Computed values

Calculations on the reaction OH* + OctPO3H2 → C8H18O3P* + H2O (with further changes of bonds; OctPO3H2 = octylphosphonic acid) on amorphous HfO2 with 6.7 OH per nm² (2.39 nm² cell) with ωB97M-V//r2SCAN+rVV10 (remark: not checked against measurements; one patch of a glass that a learned potential made; the gaseous product is hardly bound there) yield a ΔE_rxn (separated reactants → adsorbed products) of -2.25 eV.